According to transition-state theory on optB88-vdW//r²SCAN+rVV10 (no better than guessing on published processes), the initial uptake of (cyclopentadienyl)trimethoxohafnium with no inhibitor on bare C54-TiSi2(001) versus amorphous SiO2 with 4.1 OH per nm² (precursor at 10 Pa) (remark: r2SCAN+rVV10 missed its lab check on sticking probabilities; first steps on ideal surfaces, not a film's selectivity; one patch of a glass that a learned potential made; the slab has a lower form; this approach missed its lab check on selectivity; uptake on TiSi2(001) may be too high) has a log₁₀ of the uptake selectivity ratio, TiSi<sub>2</sub>(001) over SiO<sub>2</sub>, at 150 °C of 0.0, a log₁₀ of the uptake selectivity ratio, TiSi<sub>2</sub>(001) over SiO<sub>2</sub>, at 250 °C of 0.0 and a log₁₀ of the uptake selectivity ratio, TiSi<sub>2</sub>(001) over SiO<sub>2</sub>, at 350 °C of 0.1.